Computed values

We ran DFT-r2SCAN on Sr3In2Al2 in C2/m and found that its interband contribution to ε2 at 0.5 eV is 25, its interband contribution to ε2 at 0.75 eV is 24, its interband contribution to ε2 at 1 eV is 21, its interband contribution to ε2 at 1.25 eV is 22, its interband contribution to ε2 at 1.5 eV is 21 and its interband contribution to ε2 at 2 eV is 16.

We ran r2SCAN+rVV10 on CsGdMgS3 in Cmcm and found that its mean net atomic charge of Cs from Bader analysis is 0.83 e, its mean net atomic charge of Gd from Bader analysis is 1.93 e, its mean net atomic charge of Mg from Bader analysis is 1.66 e and its mean net atomic charge of S from Bader analysis is -1.47 e.

We ran DFT-r2SCAN on La2CuGe2 in C2/m and found that its magnetization M is 0.00 μ_B/atom.

When La2MgCu4Ga3 in P-4m2 is calculated with DFT-r2SCAN, the Cu–Ga nearest-neighbor distance is 2.41 Å, the Mg–Cu nearest-neighbor distance is 2.56 Å and the La–Cu nearest-neighbor distance is 3.19 Å.

When YSc2RhPd2Sn3 in Amm2 is calculated with DFT-r2SCAN, the EFG tensor eigenvalue Vzz for Y is -1.01 ×10²¹ V/m², the asymmetry parameter of the electric field gradient at Y is 0.14, the EFG tensor eigenvalue Vzz for Sc is 0.61 ×10²¹ V/m², the asymmetry parameter of the electric field gradient at Sc is 0.63, the abs(CQ) for Sc is 3.24 MHz and the highest NQR transition frequency for Sc is 0.666 MHz.

We ran DFT-r2SCAN on Zr6InBi in Amm2 and found that its reflectance (λ = 450 nm) is 50 %, its reflectance (λ = 550 nm) is 54 %, its reflectance (λ = 633 nm) is 54 % and its reflectance (λ = 650 nm) is 54 %.

When Zr2Co15Ni2 in R-3m is calculated with DFT-r2SCAN, the cell volume per atom is 12.1 Å³ per atom.

We ran DFT-r2SCAN on ScZr2Au in P4mm and found that its average volume of scandium atoms by Bader partitioning is 13.1 Å3, its average volume of zirconium atoms by Bader partitioning is 23.2 Å3 and its average volume of gold atoms by Bader partitioning is 27.1 Å3.

We ran DFT-r2SCAN on La2Pt4AgP3 in P-4m2 and found that its absorption cross section per particle volume (C_abs/V) for a small sphere immersed in water, 400 to 700 nm is 13 μm²/μm³ and its absorption cross section per particle volume (C_abs/V) for a small sphere immersed in water, 700 to 1350 nm is 8.0 μm²/μm³.

When Ti5CuSn3 in P63/mcm is calculated with DFT-r2SCAN, the density of states at the Fermi level with spin-orbit coupling is 0.64 per eV per atom.

When Ba2Mn3O8 in C2/m is calculated with r2SCAN+U, the E_form is -2.31 eV atom⁻¹.

We ran r2SCAN+rVV10 on In2ZrS3 in P21/m and found that its m*_DOS (electrons) is 2.5 m0, its Nc at room temperature is 9.7e+19 per cm³, its energy of the next conduction band above the lowest one is 0.00 eV, its effective mass of a hole (m*h) is 0.39 m0, its valence-band density-of-states effective mass is 1.0 m0 and its NV (300 K) is 2.6e+19 per cm³.

When KPbLaCl6 in P42nm is calculated with r2SCAN+rVV10, the E_form is -2.19 eV atom⁻¹.

We ran DFT-r2SCAN on FePt2 in Immm and found that its log-log slope of magnetic moment versus volume is 0.47 and its bulk modulus under hydrostatic loading is 229 GPa.

When RbKNaBi in P63mc is calculated with r2SCAN+rVV10, the m*_DOS (electrons) is 0.10 m0, the Nc at room temperature is 8.4e+17 per cm³, the energy of the next conduction band above the lowest one is 1.68 eV, the effective mass of a hole (m*h) is 1.8 m0, the valence-band density-of-states effective mass is 3.0 m0 and the NV (300 K) is 1.3e+20 per cm³.

When CmB3O6 in C2/c is calculated with DFT-HSE06, the computed minimum direct band gap is 6.92 eV and the computed band gap with SOC is 6.26 eV.

When Sr2MgGa4Ge3 in P-4m2 is calculated with DFT-r2SCAN, the Ga 4s orbital occupancy per atom is 1.3, the EF-referenced center of mass of the occupied Ga 4s partial DOS is -6.24 eV, the Ga 4p orbital occupancy per atom is 2.3, the EF-referenced center of mass of the occupied Ga 4p partial DOS is -3.56 eV, the Ge 4s orbital occupancy per atom is 1.4 and the EF-referenced center of mass of the occupied Ge 4s partial DOS is -8.61 eV.

When Ba6RhN2 in C2/m is calculated with r2SCAN+rVV10, the log-log slope of magnetic moment versus volume is -1.71 and the bulk modulus under hydrostatic loading is 15.5 GPa.

We ran DFT-r2SCAN on GdRhZn in Pnma and found that its cell volume per atom is 18.9 Å³ per atom.

When Ti2Fe2Ni2GaAl in P-4m2 is calculated with DFT-r2SCAN, the log-log slope of magnetic moment versus volume is 2.40 and the bulk modulus under hydrostatic loading is 166 GPa.

When Ca2InAlSe5 in Cmc21 is calculated with r2SCAN+rVV10, the average volume of calcium atoms by Bader partitioning is 14.4 Å3, the average volume of indium atoms by Bader partitioning is 16.7 Å3, the average volume of aluminum atoms by Bader partitioning is 5.9 Å3 and the average volume of selenium atoms by Bader partitioning is 33.5 Å3.

When K2LiCoCl6 in P-3m1 is calculated with r2SCAN+U+rVV10, the average volume of potassium atoms by Bader partitioning is 21.7 Å3, the average volume of lithium atoms by Bader partitioning is 3.3 Å3, the average volume of cobalt atoms by Bader partitioning is 8.6 Å3 and the average volume of chlorine atoms by Bader partitioning is 28.8 Å3.

We ran DFT-HSE06 on C15H9NO4 in P-1 and found that its computed minimum direct band gap is 2.37 eV and its computed band gap with SOC is 2.32 eV.

Experimentally, Li2SrGeS4 (I-42m) has a density of 3.027 g/cm³ (tetragonal, X-ray density). We ran DFT-r2SCAN on Li2SrGeS4 in I-42m and found that its shear modulus of elasticity is 25.5 GPa, its Young's modulus is 64.4 GPa, its Poisson's ratio (μ) is 0.26, its density ρ is 2.98 g/cc, its bulk modulus under hydrostatic loading is 43.9 GPa and its universal elastic anisotropy (AU) is 0.28.